Computed values

According to scalar-relativistic r2SCAN, an isolated pair of neutral Zr and Ag atoms (lowest electronic state found, relative to the separate atoms) (remark: not checked against measurements) has a potential energy of interaction with the atoms 0.7 Å apart of 929.5 eV, a potential energy of interaction with the atoms 0.8 Å apart of 551.1 eV, a potential energy of interaction with the atoms 0.9 Å apart of 329.0 eV and a potential energy of interaction with the atoms 1 Å apart of 201.8 eV.
According to ωB97X-D3(BJ), gaseous AlCl2 (name: aluminium dichloride) has a centre-to-ligand Al–Cl distance of 2.098 Å and a Cl–Al–Cl angle of 118 deg.
At the r2SCAN + Boltzmann transport with electron-phonon scattering level, YCu (space group Pm-3m) (remark: this method missed its lab check; the phonons aren't converged) shows a resistivity due to electron-phonon scattering at 295 K of 18.6 uOhm cm and an electron mean free path λ at 295 K, from the ρλ product and the phonon-limited resistivity of 6.08 nm.
At the binary-encounter-Bethe (BEB) theory on Hartree-Fock orbitals with an ωB97M-V threshold level, gaseous Rh(PF3)2 (name: bis(trifluorophosphine)rhodium) (remark: not checked against measurements; its ionization threshold is unsure; Hartree-Fock's electronic state may differ from DFT's) shows a k<sub>ion</sub> (Maxwellian electrons, k<sub>BT</sub> = 2 eV) of 3.3e-16 m³/s, a k<sub>ion</sub> (Maxwellian electrons, k<sub>BT</sub> = 3 eV) of 2.3e-15 m³/s, a k<sub>ion</sub> (Maxwellian electrons, k<sub>BT</sub> = 5 eV) of 1.5e-14 m³/s and a k<sub>ion</sub> (Maxwellian electrons, k<sub>BT</sub> = 10 eV) of 8.1e-14 m³/s.
At the TASK level, a vacant Si site near the SiO<sub>2</sub>/Si(001) interface (structural model 3) (4.8 Å into the Si from interface 2, at a site bonded to 4 Si) (remark: one site in one model; one charge is only metastable; a nearby site is lower; a lower state of another sort isn't counted; the defect moves or rebonds away from this site; the carrier is trapped on other atoms nearby; not converged with the cell's size; the same calculation in HSE06 missed its lab check) shows a (-1/-2) charge transition level above the Si VBM of 1.21 eV.
At the ωB97M-V/SMD//B3LYP-D4 with 12 explicit outer waters level, aqueous [Cr(C3H4N2)(OH)(H2O)4]²⁺ (octahedral, quartet, ligand bound by 1 ring N, protonated at ring N; ligand, in any protonation state: pyrazole) shows a total IAO charge on the outer water molecules of 0.61 e.
According to rev-vdW-DF2, CH3C(C)CHC(CH3)CHO adsorbed on Ru(10-11) (remark: this method missed its lab check) has a formation energy w.r.t. CH<sub>4</sub>(g) + H<sub>2</sub>O(g) + H<sub>2</sub>(g) of 4.36 eV.
At the RPBE level, the Σ89 (13 3 0)[001] symmetric tilt grain boundary in bcc Mo (remark: the same calculation in r2SCAN missed its lab check) shows a GB energy of 1.880 J/m2.
At the harmonic transition-state theory on rev-vdW-DF2 level, the reaction CH3NCH2* → CH3NCH* + H* on Si-terminated C54-TiSi2(111) (remark: this method missed its lab check on barriers) shows a log10 of the forward rate constant in s⁻¹ at 200 °C of 5.0, a log10 of the forward rate constant in s⁻¹ at 300 °C of 6.4, a log10 of the forward rate constant in s⁻¹ at 400 °C of 7.4, a lg(k<sub>rev</sub>/s⁻¹) at 300 °C, site-normalised, unit coverages of 7.1 and a reactive sticking coefficient at 300 °C (log10) of 0.0.
According to r2SCAN+SOC, Cu3Au-type TaIr<sub>3</sub> (remark: not checked against measurements) has a square of the Drude plasma energy, (ħω_p)² of 25.5 eV².
According to RPBE on rescaled rev-vdW-DF2 geometries, one platinum atom replacing silicon 4.2 Å into CsCl-type RuSi from the (110) facet terminated by ruthenium and silicon (remark: the same calculation in rev-vdW-DF2 missed its lab check on pure metals) has a Pt-for-Si substitution energy vs. solid platinum and silicon of 2.50 eV.
According to BEEF-vdW on rev-vdW-DF2 geometries, an ordered monolayer of the sulfonic acid C10H5F17O3S (R-SO3H → RSO3* + ½ H2, R = 1H,1H,2H,2H-perfluorodecyl) on clean W(110) (2.36 molecules per nm², 1 per cell) (remark: not checked against measurements) has an energy of reaction per attached molecule starting from the unfunctionalised substrate and the gas (negative if downhill) of -2.81 eV and a WF of the uncoated surface of 5.05 eV.
According to r2SCAN-D4//ωB97X-D3(BJ), the gas-phase dissociative electron attachment e⁻ + CH2Cl2 → CH2Cl + Cl⁻ (remark: not checked against measurements) has a thermochemical threshold E<sub>th</sub>(0 K) of -0.39 eV.
According to r2SCAN on r2SCAN+rVV10 geometries, a free-standing (001) slab of polar orthorhombic (Pca21) Hf<sub>0.5</sub>Zr<sub>0.5</sub>O<sub>2</sub> with 6 cation layers (polar axis c, Hf and Zr in alternate planes, 1×2 cell, with 2 × (OH⁻ added on the positive face and H⁺ added on the negative face), doped with 2 Gd for Hf and 1 O vacancy per 53 Å² cell, dopants in the middle layers) (remark: not checked against measurements; the doped film is only metastable; sensitive to the arrangement of H; its sign can depend on which middle layer the dopants took) has a doping-induced change in the vacuum level difference (positive polar surface minus negative polar surface) of 0.20 eV.
At the HSE06 ΔSCF on r2SCAN+rVV10 geometries level, a Si atom (in C3H9Si; bonded to 3 C, and to O of the surface) of the adsorbed product of the step O-H* + SiMe3(NMe2) → O-SiMe3* + HNMe2 on surface-hydroxylated anatase TiO<sub>2</sub>(001) (4.7 OH_t/nm²) (coverage 0.78 per nm²) (remark: its lab check passed, but had no case like this; the real surface's full reconstruction is left out; the product may have lower forms) shows a Si 2p3/2 core-electron binding energy (CEBE) from the adsorbate-free substrate's vacuum level on a scale anchored to one measured line of 106.00 eV.
At the ωB97M-V//ωB97X-D3(BJ) level, the gas-phase dissociative ionization e⁻ + Ga(acac) → Ga + acac⁺ (rearranged) + 2 e⁻ (acac: acetylacetonato) (remark: not checked against measurements) shows a thermochemical threshold E<sub>th</sub>(0 K) of 12.57 eV.
At the r2SCAN+rVV10 level, a free-standing (010) film of 6 cation layers cut from polar orthorhombic (Pca21) Hf0.5Zr0.5O2 (polar axis c, Hf and Zr in alternate planes, with 1 H2O taken up on each face per 27 Å² cell) (remark: not checked against measurements) shows an average Bader charge on the cations of cation plane 1, counting inwards from the surface (mean of the two sides) of 2.63 e, an average Bader charge on the cations of cation plane 2, counting inwards from the surface (mean of the two sides) of 2.66 e and an average Bader charge on the cations of cation plane 3, counting inwards from the surface (mean of the two sides) of 2.67 e.
At the LAK level, Y3Rh2Si3 (space group Cmcm) (r2SCAN structure, axes a < b < c) shows an average carrier speed at the Fermi level of 3.01 ×10⁵ m/s.
According to PBEsol on r2SCAN+rVV10 geometries, Al in place of Hf paired with a vacancy of O at the 180° domain wall on (110) in polar orthorhombic (Pca21) Hf0.5Zr0.5O2 (with the tetragonal pattern reversed and the polar layers in register, cations ordered in planes that alternate along c, charge +1, defect at (0, 0, 0) and (0.25, -0.25, 0.25) of the non-polar parent's cell, 3-fold O site, one defect per 74 Å² of wall) (remark: not checked against measurements; uncorrected for its images' field, which can attract the wall) has a defect binding energy at the domain wall, where positive values favor binding of 0.607 eV and an unsigned energy difference of the defect between the two domains of 0.000 eV.
According to r2SCAN+rVV10, Mo_3 cluster on 1L-MoSe<sub>2</sub> (remark: this method missed its lab check; reactions weren't searched for, so a lower one may exist) has a relative energy of the surface-bond-cleaving geometry versus the lowest-lying intact geometry of -3.50 eV.
At the ωB97X-D3(BJ) level, gaseous Pd(OAc)⁻ (singlet, rearranged, anion of: (acetato)palladium) shows a zero-point vibrational energy (ZPVE) of 1.362 eV, a lowest normal-mode frequency (harmonic) of 66 cm^-1 and a maximum harmonic wavenumber ν̃_max of 3136 cm^-1.
At the harmonic transition-state theory on optB88-vdW//rev-vdW-DF2 level, the reaction Ti(CH3CH(CH3)O)(CH3C(CH3)O)* → Ti(CH3CH(CH3)O)* + CH3C(CH3)O* on N/Ti-terminated TiN(100) (remark: the same calculation in rev-vdW-DF2 missed its lab check on barriers) shows a log10 of the forward rate constant in s⁻¹ at 200 °C of -12.4, a log10 of the forward rate constant in s⁻¹ at 300 °C of -7.5, a log10 of the forward rate constant in s⁻¹ at 400 °C of -4.0 and a lg(k<sub>rev</sub>/s⁻¹) at 300 °C, site-normalised, unit coverages of 9.7.
According to r2SCAN+rVV10, a free-standing (010) slab of polar orthorhombic (Pca21) HfO<sub>2</sub> with 2 cation layers (polar axis c, bare) (remark: not checked against measurements) has an effective coordination number (ECN) in cation layer 1 from the surface, top and bottom averaged of 5.3.
At the LAK + Landauer transport level, the hcp-Ru(0001)/bcc-Mo(001) interface (listed from the bottom up, matched at 5:3 surface cells, strained by up to 2.6%, each crystal's close-packed rows turned from the last one's by 14°) (remark: the same calculation in r2SCAN missed its lab check; an idealized interface; a lower structure may exist) shows a specific resistance of 1.15 fΩ m², a ⟨R⟩ for electrons impinging from the bottom Ru lead of 68.9 %, an electron reflection coefficient R (mean), top Mo side incidence of 54.5 % and a specific Landauer conductance (per unit area) of 0.5381 ×10¹⁵ S/m².
At the PBEsol (partly with r2SCAN force constants) + T-matrix and Boltzmann transport level, a tungsten substitutional on boron in cubic boron arsenide (charge -1, W relaxed off the site, like an interstitial beside a vacancy, no free-carrier scattering, 1e20 defects/cm³) (remark: the same calculation in r2SCAN missed its lab check on dopants that give free carriers; rough, as its electronic state depends on the k-points; sensitive to a small gap between the defect's levels) shows an average phonon-defect relaxation rate 1/τ at 1.5 THz, mass mismatch only of 2.1 ns⁻¹, an average phonon-defect relaxation rate 1/τ at 2 THz, mass mismatch only of 11 ns⁻¹, an average phonon-defect relaxation rate 1/τ at 3 THz, mass mismatch only of 260 ns⁻¹, an average phonon-defect relaxation rate 1/τ at 4 THz, mass mismatch only of 71 ns⁻¹, an average phonon-defect relaxation rate 1/τ at 6 THz, mass mismatch only of 40 ns⁻¹ and an average phonon-defect relaxation rate 1/τ at 8 THz, mass mismatch only of 58 ns⁻¹.
According to r2SCAN+rVV10, H2O2 adsorbed on bare NiAl(110) (coverage 1.08 per nm², intact) (remark: at best metastable, as a reacted form is lower in r2SCAN+rVV10) has a q<sub>ads</sub> (Bader, net) of -0.19 e and a work function shift upon adsorption of -0.07 eV.
According to optB88-vdW//rev-vdW-DF2, EtCp adsorbed on Ni-terminated δ-Ni2Si(100) (axes b < a < c) (remark: the same calculation in rev-vdW-DF2 missed its lab check) has a formation energy referenced to gas-phase CH<sub>4</sub> and H<sub>2</sub> of 5.40 eV.
According to r2SCAN+rVV10, an O vacancy near the interface of amorphous HfO2 on monolayer WSe2 (2.0 Å into the amorphous HfO2 from interface 1, total charge 0, reaction: the O vacancy + H2 → 2 H on its cations) (remark: one path at one site in one model; the start was held apart, and is no minimum; the H2 is bound to the site; not checked against measurements) has an energy change of the reaction (products minus reactants) of -1.71 eV.
According to transition-state theory on optB88-vdW//r2SCAN+rVV10, the reaction [C2H5O]* + Hf(NMe2)4 → NMe2* + [C2H5O]Hf(NMe2)3 (Hf(NMe2)4 = tetrakis(dimethylamido)hafnium) at a full inhibitor layer of ethanol (bound by EtOH → C2H5O* + ½ H2; 5.4 per nm²), less one molecule per cell, on clean Co(0001) (1.47 nm² cell, gas at 10 Pa) (remark: not checked against measurements; an unconfirmed saddle; the reference layer relaxed to a lower form; with estimated vibrations) has a base-10 logarithm of the unimolecular rate constant from the adsorbed state in s⁻¹ at 250 °C of -6.3.
At the HSE06 level, (Y, Mo)-codoped t-ZrO<sub>2</sub> (P42/nmc) with dopants on 12.5% and 6.25% of cation sites, respectively (stress-free, one quasi-random Zr26Y4Mo2O64 cell) (remark: not checked against measurements; the tetragonal cell is distorted, and is tetragonal only on average) shows an ε<sub>∞</sub> (mean) of 4.68.
According to PBEsol on HSE06 geometries, Ge on N's site in wurtzite AlN (space group P63mc) (charge +2, spin 3/2, about C3v symmetry, nucleus: Al with 4 N at 1.85 to 1.94 Å and 1 Al at 2.61 Å, 4.63 Å from the atom with the most spin, mean of 3 alike) (remark: the isotropic part lacks core polarization) has a ²⁷Al Fermi contact coupling A<sub>iso</sub> of 4.58 MHz and a ²⁷Al dipolar hyperfine coupling b (A<sub>∥</sub> = a<sub>iso</sub> + 2b) of 0.83 MHz.
At the LAK on r2SCAN geometries level, an O atom (bonded to 3 In; 3.95 Å from the defect) at an O vacancy (charge +2; the missing O was bonded to 3 In; nearest metals In at 2.1 Å, In at 2.1 Å, In at 2.3 Å, In at 3.5 Å and In at 3.6 Å) in In<sub>2</sub>O<sub>3</sub> in the amorphous state (remark: such values missed their lab check; a learned potential made the glass; includes a lasting rearrangement of the glass) shows a ¹⁷O NMR quadrupolar coupling parameter C_Q of 4.76 MHz.